Simulation summary

| compound | case | method | remark | oxygen-17 quadrupolar coupling C_Q [MHz] |
|---|---|---|---|---|
| amorphous phase of InGaZnO<sub>4</sub> (3 K/ps quench) | O atom (bonded to 1 In, 1 Ga and 1 Zn at 1.86 to 2.15 Å), sample 5, generated by quenching, no defect introduced | r2SCAN with semicore states | such values missed their lab check; a learned potential made the glass | 3.38 |